[HSE] rhombohedral C1 Sc2 (space group R-3m) (remark: doubtful: the average over energy may be far from the value at the Fermi level itself, and can even change the other way): density of states within about 0.4 eV of the Fermi level = 0.321 states/eV per atom
[MACE-MPA-0 (machine-learned potential)] Ti2Co2NiSi4 (space group P-3m1): volume = 14 Å³ per atom
[r²SCAN] tetragonal B2 Co1 N2 Ni1 Y2 (space group P-4m2), Mn_Co center, 1 in 4: density of states within about 0.4 eV of the Fermi level = 0.260 states/eV per atom
[BLYP] VCo3 (space group Pm-3m): density of states within about 0.4 eV of the Fermi level = 0.986 states/eV per atom